an isolated pair of neutral Ni and Cs atoms (lowest electronic state found, head-on collision, by centre-of-mass energy) was studied in scalar-relativistic MP2 (remark: not checked against measurements; far from CCSD(T), as second order isn't enough), where its minimum approach distance at an energy of 3 eV equals 1.647 angstrom and its minimum approach distance at an energy of 10 eV equals 1.536 angstrom.
the Si + In system (two neutral atoms in free space) (lowest electronic state found, head-on collision, vs. center-of-mass energy) was studied in scalar-relativistic Hartree-Fock (remark: not checked against measurements), where its minimum approach distance at an energy of 1000 eV equals 0.545 angstrom and its minimum approach distance at an energy of 3000 eV equals 0.3695 angstrom.
Within scalar-relativistic ωB97M-V, an isolated pair of neutral Cl and Pt atoms (lowest electronic state found, head-on collision, by centre-of-mass energy) (remark: not checked against measurements; lacks spin-orbit coupling, which matters here) is found to have a minimum approach distance at an energy of 1 eV of 1.691 angstrom, a minimum approach distance at an energy of 3 eV of 1.630 angstrom, a minimum approach distance at an energy of 10 eV of 1.493 angstrom, a minimum approach distance at an energy of 30 eV of 1.304 angstrom and a minimum approach distance at an energy of 100 eV of 1.059 angstrom.
the H + Li system (two neutral atoms in free space) (lowest electronic state found, head-on collision, vs. center-of-mass energy) was studied in scalar-relativistic Hartree-Fock (remark: not checked against measurements), where its minimum approach distance at an energy of 1 eV equals 1.016 angstrom, its minimum approach distance at an energy of 3 eV equals 0.889 angstrom, its minimum approach distance at an energy of 10 eV equals 0.661 angstrom, its minimum approach distance at an energy of 30 eV equals 0.397 angstrom, its minimum approach distance at an energy of 100 eV equals 0.194 angstrom and its minimum approach distance at an energy of 300 eV equals 0.0947 angstrom.
Within scalar-relativistic CCSD(T), the Ge + Ag system (two neutral atoms in free space) (lowest electronic state found, head-on collision, vs. center-of-mass energy) (remark: not checked against measurements) is found to have a minimum approach distance at an energy of 1 eV of 1.871 angstrom, a minimum approach distance at an energy of 3 eV of 1.766 angstrom, a minimum approach distance at an energy of 10 eV of 1.579 angstrom, a minimum approach distance at an energy of 30 eV of 1.362 angstrom, a minimum approach distance at an energy of 100 eV of 1.110 angstrom and a minimum approach distance at an energy of 300 eV of 0.878 angstrom.
the K + Pb system (two neutral atoms in free space) (lowest electronic state found, head-on collision, vs. center-of-mass energy) was studied in scalar-relativistic r2SCAN (remark: not checked against measurements), where its minimum approach distance at an energy of 300 eV equals 0.890 angstrom, its minimum approach distance at an energy of 1000 eV equals 0.641 angstrom and its minimum approach distance at an energy of 3000 eV equals 0.4487 angstrom.
the V + Os system (two neutral atoms in free space) (lowest electronic state found, head-on collision, vs. center-of-mass energy) was studied in scalar-relativistic Hartree-Fock (remark: not checked against measurements), where its minimum approach distance at an energy of 300 eV equals 0.845 angstrom, its minimum approach distance at an energy of 1000 eV equals 0.634 angstrom and its minimum approach distance at an energy of 3000 eV equals 0.4546 angstrom.
Within scalar-relativistic LDA, the Be + Zn system (two neutral atoms in free space) (lowest electronic state found, head-on collision, vs. center-of-mass energy) (remark: not checked against measurements) is found to have a minimum approach distance at an energy of 1 eV of 1.809 angstrom, a minimum approach distance at an energy of 3 eV of 1.574 angstrom, a minimum approach distance at an energy of 10 eV of 1.238 angstrom, a minimum approach distance at an energy of 30 eV of 0.937 angstrom, a minimum approach distance at an energy of 100 eV of 0.678 angstrom and a minimum approach distance at an energy of 300 eV of 0.4824 angstrom.
an isolated pair of neutral Br and Rh atoms (lowest electronic state found, head-on collision, by centre-of-mass energy) was studied in scalar-relativistic MP2 (remark: not checked against measurements), where its minimum approach distance at an energy of 1 eV equals 1.766 angstrom, its minimum approach distance at an energy of 3 eV equals 1.694 angstrom, its minimum approach distance at an energy of 10 eV equals 1.548 angstrom, its minimum approach distance at an energy of 30 eV equals 1.358 angstrom, its minimum approach distance at an energy of 100 eV equals 1.118 angstrom and its minimum approach distance at an energy of 300 eV equals 0.891 angstrom.
the He + Be system (two neutral atoms in free space) (lowest electronic state found, head-on collision, vs. center-of-mass energy) was studied in scalar-relativistic LDA (remark: not checked against measurements), where its minimum approach distance at an energy of 1000 eV equals 0.0790 angstrom.
the H + Br system (two neutral atoms in free space) (lowest electronic state found, head-on collision, vs. center-of-mass energy) was studied in scalar-relativistic LDA (remark: not checked against measurements), where its minimum approach distance at an energy of 1 eV equals 0.985 angstrom, its minimum approach distance at an energy of 3 eV equals 0.938 angstrom, its minimum approach distance at an energy of 10 eV equals 0.830 angstrom, its minimum approach distance at an energy of 30 eV equals 0.675 angstrom, its minimum approach distance at an energy of 100 eV equals 0.4671 angstrom and its minimum approach distance at an energy of 300 eV equals 0.2979 angstrom.
Within scalar-relativistic CCSD(T), an isolated pair of neutral Ti and Rh atoms (lowest electronic state found, head-on collision, by centre-of-mass energy) (remark: not checked against measurements) is found to have a minimum approach distance at an energy of 30 eV of 1.221 angstrom, a minimum approach distance at an energy of 100 eV of 1.004 angstrom, a minimum approach distance at an energy of 300 eV of 0.800 angstrom, a minimum approach distance at an energy of 1000 eV of 0.592 angstrom and a minimum approach distance at an energy of 3000 eV of 0.4072 angstrom.
Within scalar-relativistic CCSD(T), the Y + Tl system (two neutral atoms in free space) (lowest electronic state found, head-on collision, vs. center-of-mass energy) (remark: not checked against measurements; lacks spin-orbit coupling, which matters here) is found to have a minimum approach distance at an energy of 10 eV of 1.871 angstrom, a minimum approach distance at an energy of 30 eV of 1.573 angstrom and a minimum approach distance at an energy of 100 eV of 1.248 angstrom.
Within scalar-relativistic MP2, the S + Cr system (two neutral atoms in free space) (lowest electronic state found, head-on collision, vs. center-of-mass energy) (remark: not checked against measurements) is found to have a minimum approach distance at an energy of 1000 eV of 0.4631 angstrom and a minimum approach distance at an energy of 3000 eV of 0.3049 angstrom.
the V + Ta system (two neutral atoms in free space) (lowest electronic state found, head-on collision, vs. center-of-mass energy) was studied in scalar-relativistic Hartree-Fock (remark: not checked against measurements; lacks spin-orbit coupling, which matters here), where its minimum approach distance at an energy of 3 eV equals 1.954 angstrom, its minimum approach distance at an energy of 10 eV equals 1.578 angstrom, its minimum approach distance at an energy of 30 eV equals 1.313 angstrom and its minimum approach distance at an energy of 100 eV equals 1.054 angstrom.
Within scalar-relativistic MP2, an isolated pair of neutral Fe and Sb atoms (lowest electronic state found, head-on collision, by centre-of-mass energy) (remark: not checked against measurements; less sure, as one determinant describes the pair poorly) is found to have a minimum approach distance at an energy of 30 eV of 1.375 angstrom and a minimum approach distance at an energy of 100 eV of 1.108 angstrom.
an isolated pair of neutral Rb and Sr atoms (lowest electronic state found, head-on collision, by centre-of-mass energy) was studied in scalar-relativistic PBE0 (remark: not checked against measurements), where its minimum approach distance at an energy of 1 eV equals 3.053 angstrom, its minimum approach distance at an energy of 3 eV equals 2.437 angstrom, its minimum approach distance at an energy of 10 eV equals 1.938 angstrom, its minimum approach distance at an energy of 30 eV equals 1.565 angstrom, its minimum approach distance at an energy of 100 eV equals 1.200 angstrom and its minimum approach distance at an energy of 300 eV equals 0.898 angstrom.
an isolated pair of neutral W and Hg atoms (lowest electronic state found, head-on collision, by centre-of-mass energy) was studied in scalar-relativistic Hartree-Fock (remark: not checked against measurements), where its minimum approach distance at an energy of 300 eV equals 1.021 angstrom, its minimum approach distance at an energy of 1000 eV equals 0.779 angstrom and its minimum approach distance at an energy of 3000 eV equals 0.588 angstrom.
Within scalar-relativistic MP2, the Zn + Kr system (two neutral atoms in free space) (lowest electronic state found, head-on collision, vs. center-of-mass energy) (remark: not checked against measurements) is found to have a minimum approach distance at an energy of 1 eV of 2.426 angstrom, a minimum approach distance at an energy of 3 eV of 2.021 angstrom, a minimum approach distance at an energy of 10 eV of 1.636 angstrom, a minimum approach distance at an energy of 30 eV of 1.338 angstrom, a minimum approach distance at an energy of 100 eV of 1.040 angstrom and a minimum approach distance at an energy of 300 eV of 0.811 angstrom.
Within scalar-relativistic ωB97M-V, the C + V system (two neutral atoms in free space) (lowest electronic state found, head-on collision, vs. center-of-mass energy) (remark: not checked against measurements) is found to have a minimum approach distance at an energy of 1 eV of 1.207 angstrom, a minimum approach distance at an energy of 3 eV of 1.158 angstrom, a minimum approach distance at an energy of 10 eV of 1.048 angstrom, a minimum approach distance at an energy of 30 eV of 0.899 angstrom, a minimum approach distance at an energy of 100 eV of 0.705 angstrom and a minimum approach distance at an energy of 300 eV of 0.523 angstrom.
the Co + Rb system (two neutral atoms in free space) (lowest electronic state found, head-on collision, vs. center-of-mass energy) was studied in scalar-relativistic LDA (remark: not checked against measurements), where its minimum approach distance at an energy of 1 eV equals 1.752 angstrom, its minimum approach distance at an energy of 3 eV equals 1.628 angstrom, its minimum approach distance at an energy of 10 eV equals 1.444 angstrom, its minimum approach distance at an energy of 30 eV equals 1.242 angstrom, its minimum approach distance at an energy of 100 eV equals 1.002 angstrom and its minimum approach distance at an energy of 300 eV equals 0.797 angstrom.
Within scalar-relativistic ωB97M-V, the H + Cl system (two neutral atoms in free space) (lowest electronic state found, head-on collision, vs. center-of-mass energy) (remark: not checked against measurements) is found to have a minimum approach distance at an energy of 1000 eV of 0.1215 angstrom and a minimum approach distance at an energy of 3000 eV of 0.0567 angstrom.
the N + Sc system (two neutral atoms in free space) (lowest electronic state found, head-on collision, vs. center-of-mass energy) was studied in scalar-relativistic PBE0 (remark: not checked against measurements), where its minimum approach distance at an energy of 3000 eV equals 0.2089 angstrom.
the Sn + Bi system (two neutral atoms in free space) (lowest electronic state found, head-on collision, vs. center-of-mass energy) was studied in scalar-relativistic PBE0 (remark: not checked against measurements), where its minimum approach distance at an energy of 300 eV equals 1.044 angstrom, its minimum approach distance at an energy of 1000 eV equals 0.782 angstrom and its minimum approach distance at an energy of 3000 eV equals 0.574 angstrom.